DFT results

## substitutional Mg_Hf defect at the (100) 180° domain wall of Pca2_1 HfO2, same tetragonal distortion in both domains, no polar-layer offset, q = -2, defect at nonpolar parent coordinates (0, 0, 0), 51 Å² of DW per defect
r2SCAN+rVV10 results
remark: not checked against measurements; the fixed cell favours places midway through a step; uncorrected for its images' field, which can attract the wall
defect–wall interaction energy, with attraction counted as positive: 0.020 eV